First-principles data

single gas-phase pair of neutral Cl and Zr atoms, lowest-lying state found, measured from the free-atom dissociation limit by scalar-relativistic CCSD(T) (remark: not checked against measurements) -> interaction energy at a separation of 0.8 Å 295.4 eV, interaction energy at a separation of 0.9 Å 191.6 eV, interaction energy at a separation of 1 Å 124.0 eV, interaction energy at a separation of 1.1 Å 80.68 eV, interaction energy at a separation of 1.2 Å 53.16 eV, interaction energy at a separation of 1.3 Å 34.35 eV
NO/t-MoSi2(112), Si-terminated surface, periodic surface cell of 1.24 square nanometres by rev-vdW-DF2 (remark: not checked against measurements) -> mean adsorption energy (per adsorbate, negative for favorable adsorption) at a surface density of 0.8 nm⁻² -2.53 eV
a shorted capacitor of wurtzite Al0.67Sc0.33N (0001) between Pt(111) electrodes, 8 cation planes thick, ordered alloy with zigzag chains of the rarer cation, fcc Pt strained to fit the film, abrupt single-domain model, with 1/3 N added for each outermost cation at its top interface, polarized away from the top interface by RPBE on r2SCAN+rVV10 geometries (remark: not checked against measurements) -> internal electric field along the film normal (positive along the polarization) -0.7 MV/cm
Si-I, interstitial O atom next to a substitutional Se dopant, charge 0, Cs symmetry, local vibrational mode: the highest of 2, an asymmetric Si-O-Si stretch by HSE06 at r2SCAN's lattice -> harmonic vibrational frequency (64-site supercell, single k-point) 1127 cm^-1
the gas-phase ion-pair formation e⁻ + Fe(CO)4(SMe2) → Fe(CO)3(SMe2)⁻ + CO⁺ + e⁻ by B2GP-PLYP-D3(BJ)//ωB97X-D3(BJ) (remark: not checked against measurements; the double hybrid and the other functionals disagree; spin-contaminated) -> thermochemical reaction threshold ΔE(0 K) 16.29 eV
substitutional F on the O site in amorphous In-Ga-O (In:Ga = 2:1), O site, original bond lengths 1.90 Å (Ga), 2.03 Å (In), 2.18 Å (In) by HSE06 (relaxed in HSE06) (remark: a learned potential made the glass; not checked against measurements; one site in one model) -> O vacancy filling energy relative to ½F2 (q = 0 empty, q = +1 filled, E_F at the CBM, negative if exothermic) -4.47 eV, O vacancy filling energy relative to ½F2 (q = +2 empty, q = +1 filled, E_F at the CBM, negative if exothermic) -4.14 eV
polar orthorhombic (Pca21) HfO2 with La on 12.5% of the cation sites, Ti on 6.25% of the cation sites and compensating vacancies on 3.12% of the O sites, stress-free, one quasi-random Hf26La4Ti2O62 cell by HSE06 (remark: not checked against measurements; the polar phase is strongly distorted) -> direction-averaged optical permittivity 4.40
bare Cu(111) surface, tetrakis(tert-butoxo)hafnium adsorbed on a full inhibitor layer of acetic acid (bound by AcOH → C2H3O2* + ½ H2; 6.7 per nm²), 1.48 nm² periodic slab model by rev-vdW-DF2//r2SCAN+rVV10 (remark: not checked against measurements) -> energy of molecular adsorption, with negative values meaning bound -0.58 eV
reaction 2 RuCp2(g) + 3 SiH4(g) → Ru2Si3(s) + 2 CpH(g) + 5 C2H4(g) by CCSD(T) with measured sublimation enthalpies and rev-vdW-DF2's formation energy of the solid -> change in enthalpy on reaction, ΔH, at 298 K -3.05 eV
an adlayer of NH2 on Ru(10-11), 0.93 nm² cell by rev-vdW-DF2 -> E_f per adsorbate at 15.1 nm⁻² (average, referenced to NH3(g) and H2(g)) 0.01 eV
CuAl2 (I4/mcm), I trapped at a vacancy of Al, I next to 4 Cu and 11 Al by r2SCAN -> net Bader charge of iodine -0.63 e, Bader atomic volume of iodine 25.4 Å^3
periodic (110) heterostructure of alternating SrTiO3 and SrZrO3 perovskite layers, 1 and 1 cation planes in turn, stress-free, space group P21, pseudocubic axes a ≤ b, single domain at 0 K and fixed strain by PBEsol (remark: the same calculation in r2SCAN+rVV10 missed its lab check; the cell is polar, so this may be a frozen ferroelectric's response; omits the quantum motion that keeps real SrTiO3 non-polar) -> lowest principal value of the static dielectric constant κ 27.4, median eigenvalue of the static permittivity tensor ε_s 48.1, largest principal static dielectric constant 64.5
Gd-doped tetragonal (P42/nmc) HfO2 with Gd on 6.25% of cation sites and compensating vacancies on 1.56% of O sites, in-plane lattice fixed to the polar phase's (111) plane at +1% biaxial strain, most stable orientation of this phase, one Hf30Gd2O63 special quasirandom structure by r2SCAN (remark: not checked against measurements; the tetragonal cell is distorted, and is tetragonal only on average) -> direction-averaged optical permittivity 4.65
near-interfacial O vacancy with incorporated hydrogen and fluorine in the all-amorphous SiO2/InGaZnO4 heterostructure (model no. 2), 3.2 Å into the a-InGaZnO4 from interface 1 by HSE06 (remark: one site in one model) -> net spin magnetic moment in charge state +2 0.00 μB
Ga–P bond cleavage in Ga(OH)2(H2O)-PH2 (a cluster model of GaP) by H3PO4 in aqueous solution, microsolvated by 3 extra waters, 1 mol/L etchant, metal binds the entering ligand first by ωB97M-V/C-PCM//B3LYP-D4 (remark: this method missed its lab check; the metal has fewer neighbors than in many solids, so may react far more easily than its film; the metal may hold too few waters; ωB97M-V's barriers on metals are below measured ones) -> overall free-energy barrier ΔG‡ (25 °C, largest climb from the reactants or any earlier minimum) 84.8 kJ mol⁻¹, log10 k (Eyring, per bond, k in s⁻¹, 25 °C, 1 M etchant) -2.1
the reaction H2* → 2 H* on Rh(111) precovered with 2.5 (Cp) per nm², 1.57 nm² cell by r2SCAN+rVV10//rev-vdW-DF2 (remark: not checked against measurements; an adsorbed state may be short-lived; the slab's lower magnetic state isn't used) -> reaction energy with each species adsorbed separately -0.73 eV